| crystal | symmetry | system | method | remark | result |
|---|---|---|---|---|---|
| sphalerite ZnSe | - | substitutional titanium on the zinc site (TiZn) | HSE06 | this method missed its lab check on levels | ZPL (h⁺ capture at q = 0) 1.38 eV; Franck–Condon relaxation energy on hole trapping by the 0 charge state 0.28 eV; average phonon energy for hole capture in charge state 0 25 meV; Huang–Rhys factor S (lower bound, hole capture, q = 0) 11.2; classical barrier for nonradiative hole capture in charge state 0 1.07 eV; PL peak position for radiative hole capture by the 0 charge state 1.10 eV |
| h-BN | P6₃/mmc | palladium interstitial (Pdᵢ) | HSE06 | a lower state may be missing; this method missed its lab check on levels | E_ZPL (electron capture, initial charge +1) 3.99 eV; relaxation energy for electron capture in charge state +1 0.55 eV; mean phonon energy of the q → q − 1 electron-capture transition with q = +1 97 meV; classical NMP barrier (e⁻ capture, initial charge state +1) 5.45 eV; PL band maximum ħω_max for radiative capture of a CBM electron in charge state +1 3.45 eV; full width at half maximum of the emission band at 300 K for electron capture at charge +1 0.56 eV |
| wurtzite CdSe | P63mc | B on Se's site | HSE06 | - | ZPL (h⁺ capture at q = -1) 1.17 eV; Franck–Condon relaxation energy on hole trapping by the -1 charge state 0.51 eV; average phonon energy for hole capture in charge state -1 15 meV; Huang–Rhys factor S (lower bound, hole capture, q = -1) 33.5; classical barrier for nonradiative hole capture in charge state -1 0.21 eV; PL peak position for radiative hole capture by the -1 charge state 0.66 eV |
| zinc-blende AlAs | F-43m | nickel interstitial (Niᵢ) | DD-RSH-CAM | a lower state may be missing; this method missed its lab check on levels | E_ZPL (electron capture, initial charge +2) 1.61 eV; relaxation energy for electron capture in charge state +2 0.24 eV; PL band maximum ħω_max for radiative capture of a CBM electron in charge state +2 1.36 eV; full width at half maximum of the emission band at 300 K for electron capture at charge +2 0.29 eV |
| zinc-blende GeSi | - | substitutional niobium on the silicon site (NbSi) | HSE06 | - | E_ZPL (electron capture, initial charge 0) 0.60 eV |
| rhombohedral YOF | R-3m | substitutional zirconium on the yttrium site (ZrY) | HSE06 | this method missed its lab check on levels | ZPL (h⁺ capture at q = 0) 5.57 eV; Franck–Condon relaxation energy on hole trapping by the 0 charge state 1.28 eV; average phonon energy for hole capture in charge state 0 65 meV; Huang–Rhys factor S (lower bound, hole capture, q = 0) 19.5; classical barrier for nonradiative hole capture in charge state 0 3.61 eV; PL peak position for radiative hole capture by the 0 charge state 4.30 eV |
| 2H-MoS2 | P63/mmc | Pt on Mo's site | HSE06 | - | E_ZPL (electron capture, initial charge 0) 0.81 eV; relaxation energy for electron capture in charge state 0 0.15 eV; mean phonon energy of the q → q − 1 electron-capture transition with q = 0 25 meV; lower bound to the Huang-Rhys S factor for electron capture at a centre in charge state 0 6.2; classical NMP barrier (e⁻ capture, initial charge state 0) 0.70 eV; PL band maximum ħω_max for radiative capture of a CBM electron in charge state 0 0.65 eV |
| β-Si₃N₄ | - | substitutional iron on the silicon site (FeSi) | r2SCAN with HSE06 band edges | this method missed its lab check on levels | ZPL (h⁺ capture at q = -2) 4.05 eV; Franck–Condon relaxation energy on hole trapping by the -2 charge state 0.56 eV; average phonon energy for hole capture in charge state -2 113 meV; Huang–Rhys factor S (lower bound, hole capture, q = -2) 5.0; classical barrier for nonradiative hole capture in charge state -2 5.39 eV; full width at half maximum of the emission band at 300 K for hole capture at charge -2 0.60 eV |